Simulation summary

polar o-Hf0.5Zr0.5O2 with 6.25% of the cations replaced by Sn, (111) film at 0% biaxial strain, one quasi-random Hf15Zr15Sn2O64 cell, single domain, axis 1 the long one and 3 along the polarization as counted from fluorite / r2SCAN+rVV10 (remark: not checked against measurements) / C44 93 GPa / C55 88 GPa / C66 131 GPa
polar orthorhombic (Pca21) ZrO2 with Y on 12.5% of the cation sites and compensating vacancies on 3.12% of the O sites, (111) film at 0% biaxial strain, one quasi-random Zr28Y4O62 cell, single domain, axis 1 the long one and 3 along the polarization as counted from fluorite / DFT-LDA (remark: not checked against measurements; a more distorted form of the stress-free polar phase is lower) / C44 66 GPa / C55 66 GPa / C66 99 GPa
Y,Nb-codoped polar orthorhombic ZrO2 (Pca2₁) with 6.25% Y and 6.25% Nb on the cation sites, (001) film at +2% biaxial strain, one quasi-random Zr28Y2Nb2O64 cell, single domain, axis 1 the long one and 3 along the polarization as counted from fluorite / r²SCAN (remark: not checked against measurements) / C44 75 GPa / C55 45 GPa / C66 84 GPa
barium-doped ZrO2 in the polar Pca2_1 phase, Ba on 9.38% of cation sites with compensating V_O on 4.69% of O sites, stress-free, one quasi-random Zr29Ba3O61 cell, single domain, axis 1 the long one and 3 along the polarization as counted from fluorite / r²SCAN (remark: not checked against measurements; the polar phase is strongly distorted) / C44 68 GPa / C55 47 GPa / C66 55 GPa
Y,Ta-codoped polar orthorhombic HfO2 (Pca2₁) with 12.5% Y and 12.5% Ta on the cation sites, stress-free, one quasi-random Hf24Y4Ta4O64 cell, single domain, axis 1 the long one and 3 along the polarization as counted from fluorite / GGA-PBEsol (remark: not checked against measurements) / C44 86 GPa / C55 84 GPa / C66 125 GPa
polar orthorhombic (Pca21) ZrO2 with La on 6.25% of the cation sites and Nb on 6.25% of the cation sites, (001) film at 0% biaxial strain, one quasi-random Zr28La2Nb2O64 cell, single domain, axis 1 the long one and 3 along the polarization as counted from fluorite / DFT-LDA (remark: not checked against measurements) / C44 81 GPa / C55 83 GPa / C66 119 GPa
polar o-phase HfO2 with Zr replacing 75% of the cations plane by plane, in adjacent cation planes normal to its b axis, stress-free, Zr24Hf8O64 cell, single domain, axis 1 the long one and 3 along the polarization as counted from fluorite / DFT-LDA (remark: not checked against measurements) / C44 89 GPa / C55 96 GPa / C66 135 GPa
Hf0.5Zr0.5O2 (Pca2₁), (001) film at +3% biaxial strain, one quasi-random Hf16Zr16O64 cell, single domain, axis 1 the long one and 3 along the polarization as counted from fluorite / DFT-LDA (remark: not checked against measurements) / C44 85 GPa / C55 73 GPa / C66 104 GPa
Sr,Mo-codoped polar orthorhombic ZrO2 (Pca2₁) with 6.25% Sr and 6.25% Mo on the cation sites, stress-free, one quasi-random Zr28Sr2Mo2O64 cell, single domain, axis 1 the long one and 3 along the polarization as counted from fluorite / GGA-PBEsol (remark: not checked against measurements) / C44 70 GPa / C55 65 GPa / C66 99 GPa
calcium-doped Hf0.25Zr0.75O2 in the polar Pca2_1 phase, Ca on 3.12% of cation sites with compensating V_O on 1.56% of O sites, stress-free, one quasi-random Zr24Hf7CaO63 cell, single domain, axis 1 the long one and 3 along the polarization as counted from fluorite / HSE (remark: not checked against measurements) / C44 86 GPa / C55 76 GPa / C66 113 GPa
erbium-doped HfO2 in the polar Pca2_1 phase, Er on 6.25% of cation sites with compensating V_O on 1.56% of O sites, stress-free, one quasi-random Hf30Er2O63 cell, single domain, axis 1 the long one and 3 along the polarization as counted from fluorite / r2SCAN+rVV10 (remark: not checked against measurements) / C44 92 GPa / C55 87 GPa / C66 126 GPa
Gd,Nb-codoped polar orthorhombic HfO2 (Pca2₁) with 12.5% Gd and 12.5% Nb on the cation sites, stress-free, one quasi-random Hf24Gd4Nb4O64 cell, single domain, axis 1 the long one and 3 along the polarization as counted from fluorite / r²SCAN (remark: not checked against measurements) / C44 85 GPa / C55 74 GPa / C66 117 GPa